dried amorphous SiO2, with strained, exposed Si and 1.4 free OH per nm², C atom (in C3H6O; bonded to 3 H and C; 0.3 Å above the adsorbate-free surface's top heavy atom) of reacted acetone (inserted into a surface Si-O bond), coverage 0.69 per nm² | r²SCAN on r²SCAN+rVV10 geometries (remark: one small patch, and a learned potential made the glass; the surface is metastable, as it has a lower form; other products may be lower) | C Bader charge (ground state): -0.01 e | Bader charge on C in the core-hole state, including the charge of the hole: -1.10 e | core-hole-induced increase in the adsorbate's Bader electron count (overestimates CT): 0.16
hydroxylated (1̄11) surface of monoclinic HfO₂ with 2.3 terminal and 2.3 bridging OH groups per nm², C atom (in C6H15HfN2; bonded to 2 H, N and C) of the adsorbed product of the step O-Hf(NEtMe)3* → O-Hf(NEtMe)(NMeCHMe)* + HNEtMe (earlier: Hf(NEtMe)4 binds at O-H and loses NEtMe as HNEtMe), coverage 0.76 per nm² | r²SCAN on r²SCAN+rVV10 geometries (remark: the product may have lower forms) | C Bader charge (ground state): 0.34 e | Bader charge on C in the core-hole state, including the charge of the hole: -0.76 e | core-hole-induced increase in the adsorbate's Bader electron count (overestimates CT): 0.15
bare Ru(0001), C atom (in CH3Al; bonded to 3 H and Al) of reacted AlHMe2 (split into CH4Al (on Ru) and CH3 (on Ru)), coverage 0.99 per nm² | r²SCAN on r²SCAN+rVV10 geometries (remark: other products may be lower) | C Bader charge (ground state): -0.76 e | Bader charge on C in the core-hole state, including the charge of the hole: -1.36 e | core-hole-induced increase in the adsorbate's Bader electron count (overestimates CT): 0.64
O-covered Ir(111) (0.25 ML, fcc sites, 2×2), C atom (bonded to 2 H and 2 C; one of 2 alike) of intact adsorbed BuSH, coverage 0.98 per nm² | r²SCAN on r²SCAN+rVV10 geometries | C Bader charge (ground state): 0.03 e | initial-state C 1s CLS range over like atoms (max − min): 0.26 eV
bare Mo(110), C atom (in C2H5N; bonded to 2 H and N, and to 3 Mo of the surface) of the adsorbed product of the step NMe2* → MeN=CH2* + H* (earlier: NMe2 is adsorbed alone), coverage 0.89 per nm² | r²SCAN on r²SCAN+rVV10 geometries (remark: the product may have lower forms) | C Bader charge (ground state): -0.10 e | Bader charge on C in the core-hole state, including the charge of the hole: -0.88 e | core-hole-induced increase in the adsorbate's Bader electron count (overestimates CT): 0.69